crystal, symmetry, case, method, remark, result
C10H8Dy2N4O14S, C2/c, "V_C, site 8f at 0.08 0.48 0.09", HSE, 4f levels left out, transition level above valence band (+1/0) 0.30 eV; transition level below conduction band (+1/0) 4.22 eV; transition level above valence band (0/-1) 3.48 eV; transition level below conduction band (0/-1) 1.03 eV
Sr2CaWO6, P21/c, "neutral Sr vacancy, Sr-rich", r²SCAN, -, defect formation energy 9.38 eV
Cu2S2SeSi, Imm2, "(010) surface plane, Cu-terminated, with S beneath", r²SCAN, -, tensile surface stress averaged over directions -0.8 N/m
OsSSb, P2_1/c, "(100) surface plane, Sb-terminated, with Os beneath", r²SCAN, -, surface energy 1.35 J/m2
CdPr, Pm-3m, "(111) surface plane, Cd-terminated, with Pr beneath", r²SCAN, -, work function 3.60 eV
fluorite-type CoSi2, Fm-3m, dilute Ga solute, r²SCAN, it replaces Si, heat of solution at saturation 0.51 eV; change of volume 3.3 Å³ per solute atom
RbAuBr4, P21/c, interstitial H, r2SCAN+rVV10 with HSE06 band edges, further charges may be stable, unpaired electrons (charge +1) 0.00; unpaired electrons (charge 0) 1
BeCdSe2, Pna2_1, Se_Cd, r2SCAN with HSE06 band edges, -, emission width at 300 K (hole capture at charge -1) 0.50 eV